Computed values

crystal; symmetry; case; method; remark; result; experiment
AgNi3AuSn; R3m; -; PBEsol; doubtful: the cell and its end members may not have kept one structure; mixing energy relative to AgNi4Sn and AgAu4Sn in the F-43m structure 42.15 meV per atom; -
zirconium(IV) telluride; R-3m; biaxial ε_∥ = +0.5%, (0001) plane; r2SCAN+D3(BJ); -; "lattice parameter along the a axis 4.006 Å; c lattice constant 20.86 Å; density 5.954 g/cm³; average nearest-neighbor distance ⟨d_NN⟩ 2.907 Å; distance from zirconium to the closest atom in its first coordination shell 2.907 Å; d_max from Zr to its first coordination shell 2.907 Å"; unstrained ZrTe2 (P-3m1): density 6.38 g/cm³
KRb2YI6; R-3; -; HSE06; -; ΔH_f -1.73 eV per atom; -
TaNb3AsBi3; Pmm2; ε_[010] = +1.2%, uniaxial; PBEsol; -; minimum optical phonon frequency ω_min at the Γ point (imaginary modes negative) 42.20 cm⁻¹; -
Ca3Mg2Cu2As4; P-3m1; -; HSE06; -; ΔH_f -1.00 eV per atom; -
BaCu2Sn2; C2/m; -; r2SCAN; -; "density 6.845 g/cm³; average nearest-neighbor distance ⟨d_NN⟩ 2.746 Å; lattice parameter along the a axis 11.90 Å; b lattice parameter 4.372 Å; c lattice constant 4.894 Å; lattice parameter β (conventional cell) 107.1 °"; -
Ta4BN; I-4m2; -; SevenNet-l3i5 (machine-learned potential); -; minimum optical phonon frequency ω_min at the Γ point (imaginary modes negative) 108.5 cm⁻¹; -
BaZnGa; Imm2; -; r2SCAN+D3(BJ)+SOC; -; ΔH_f -0.37 eV per atom; -